DFT results

dissociation of an isolated TiF3Cl molecule into TiF2Cl and F⁻ upon capture of a free electron by CCSD(T)//ωB97X-D3(BJ) (remark: not checked against measurements; some of this molecule's thresholds have a large triples correction) => thermochemical threshold energy at 0 K 2.32 eV
amorphous HfO2 with a surface OH density of 6.7 nm⁻², C atom (bonded to H and 2 C; one of 5 alike) of intact adsorbed benzaldehyde, 0.84 nm⁻² coverage by r2SCAN ΔSCF on r2SCAN+rVV10 geometries (remark: not checked against measurements; one small patch, and a learned potential made the glass) => initial-state part of the C 1s shift (relative to C bonded to H and 2 C in gaseous benzaldehyde, 1.38 and 1.40 Å from its heavy neighbours) 0.50 eV
AlN(10-10) fully covered with Al-NH2 and N-H groups (one NH2 per top Al, one H per top N), surface N atom (bonded to 2 H and Al, and to Hf of the adsorbate; donating 2 H bonds to N; level with the adsorbate-free surface's top heavy atom) beside the adsorbed product of the step N-H* + N-Hf(NH2)3* → (N)2Hf(NH2)2* + NH3 (earlier: HfCl4 binds at N-H and loses Cl as HCl, then NH3 replaces the grafted group's Cl with NH2, releasing HCl (three times)), 1.08 nm⁻² coverage by r2SCAN on r2SCAN+rVV10 geometries (remark: the product may have lower forms) => Bader charge of N (ground state) -1.65 e, Bader charge of N (with the core hole, counting its charge) -1.46 e
the gas-phase dissociative ionization e⁻ + HiPr-amd → iPr-amd + H⁺ + 2 e⁻, parent molecule: N,N'-diisopropylacetamidine by PBE0-D3(BJ)//ωB97X-D3(BJ) => thermochemical threshold energy at 0 K 17.58 eV
the gas-phase reaction Si(CH3)3(NHSi(CH3)3) + C6H5OH → Si(CH3)3(OC6H5) + Si(CH3)3(NH2), second reactant: a molecular model of a phenolic hydroxyl; surface modeled: an oxidised carbon mask, or a resist by ωB97M-V//ωB97X-D3(BJ) (remark: not checked against measurements; part of the path wasn't followed, so the barrier may be higher) => activation enthalpy at 298 K (from separated reactants, singlet path) 77.0 kJ/mol
decomposition of surface-bound Mo(cyclo-CCHCHCHCH)(CO)₂(NO) to adsorbed Mo(CO)₂(NO) and adsorbed cyclo-CCHCHCHCH on molybdenum (110) by harmonic transition-state theory on RPBE//rev-vdW-DF2 (remark: a ligand is bound by another atom than usual; the barrier may be far too high, as the path may not begin at the reactant's lowest pose; DFT didn't follow the whole path) => log10 of the forward rate constant in s⁻¹ (200 °C) -8.9, log10 of the forward rate constant in s⁻¹ (300 °C) -4.7, log10 of the forward rate constant in s⁻¹ (400 °C) -1.7
gas-phase reaction Pb(OMe)4 → PbH(OMe)3 + HCHO by ωB97M(2)//PBE0-D3(BJ) (remark: not checked against measurements) => activation enthalpy at 298 K (one step) 191.6 kJ/mol
Ta-site Mg in amorphous Ru50Ta50, site average by PBEsol on r2SCAN geometries (remark: not checked against measurements; a learned potential made the glass; only 2 sites gave a value; sites were chosen for an easy hop of the host's atom) => binding energy to a neighbouring Ta vacancy (positive if they attract) 0.09 eV, barrier to hop into a neighbouring Ta vacancy 0.12 eV